Simulation summary

Task: estimate the an estimate of Ce³⁺'s light (r2SCAN+U ΔSCF and a learned potential's force constants) result for Cs₄SrH₆ in R3̄c.
Answer: estimated Ce³⁺ Stokes shift 0.36 eV and estimated FWHM of each of the two Ce³⁺ emission bands at 300 K 322 meV

Task: estimate the an estimate of Ce³⁺'s light (r2SCAN+U ΔSCF and a learned potential's force constants) result for Na₂CaP₂O₇ in P1̄.
Answer: estimated Ce³⁺ Stokes shift 0.16 eV and estimated FWHM of each of the two Ce³⁺ emission bands at 300 K 161 meV

Q: What does an estimate of Ce³⁺'s light (r2SCAN+U ΔSCF and a learned potential's force constants) give for SrMg₂Ga₂N₄ in Cm?
A: The estimated Ce³⁺ Stokes shift is 0.11 eV and the estimated FWHM of each of the two Ce³⁺ emission bands at 300 K is 135 meV.

Task: estimate the an estimate of Ce³⁺'s light (r2SCAN+U ΔSCF and a learned potential's force constants) result for LaMgGa₃O₇ in Cmm2.
Answer: estimated Ce³⁺ Stokes shift 0.52 eV and estimated FWHM of each of the two Ce³⁺ emission bands at 300 K 301 meV

Task: estimate the an estimate of Ce³⁺'s light (r2SCAN+U ΔSCF and a learned potential's force constants) result for LiGdO₂ in Pnma.
Answer: estimated Ce³⁺ Stokes shift 0.34 eV and estimated FWHM of each of the two Ce³⁺ emission bands at 300 K 252 meV

Task: estimate the an estimate of Ce³⁺'s light (r2SCAN+U ΔSCF and a learned potential's force constants) result for Cs₂RbYF₆ in Fm3̄m.
Answer: estimated Ce³⁺ Stokes shift 0.39 eV and estimated FWHM of each of the two Ce³⁺ emission bands at 300 K 247 meV

Q: What does an estimate of Ce³⁺'s light (r2SCAN+U ΔSCF and a learned potential's force constants) give for LaMgAl11O19 in P63mc?
A: The estimated Ce³⁺ Stokes shift is 0.48 eV and the estimated FWHM of each of the two Ce³⁺ emission bands at 300 K is 282 meV.

Q: What does an estimate of Ce³⁺'s light (r2SCAN+U ΔSCF and a learned potential's force constants) give for NaGdCl₄ in P1̄?
A: The estimated Ce³⁺ Stokes shift is 0.13 eV and the estimated FWHM of each of the two Ce³⁺ emission bands at 300 K is 139 meV.